First-principles data

[r²SCAN] α-cristobalite SiO2 (P41212), +4.5% shear strain between [001] and [110]: conduction-band effective mass = 0.53 m₀; vs experiment: SiO2 (amorphous): electron mass = 0.5 m_e (film, tunnelling effective mass, thermally grown thin oxide, Fowler-Nordheim tunnelling)
[SevenNet-0 (machine-learned potential)] rhombohedral Cr2CdGeO6 (R3): B0 = 174 GPa
[EV93] rhombohedral barium molybdenum hydride (BaMoH6) (R-3m): magnetic moment per atom = 0.30 μB/atom
[SCAN] tetragonal barium zirconium tin oxide (Ba2ZrSnO6) (P4/mmm): enthalpy of formation = -3.11 eV/atom
[HSEsol] trigonal lanthanum scandium lutetium oxide (La2Sc3LuO9) (P3m1): computed minimum direct energy gap = 4.892 eV
[TM] trigonal silver cerium nitride (Ag2CeN2) (P-3m1): enthalpy of formation = -0.27 eV/atom
[r²SCAN] monoclinic intermetallic Ni7AuAl4 (Pm): computed Eg = 0.00 eV
[LDA] Rb3ClBr2 (P-3m1): volume = 35.7 A^3/atom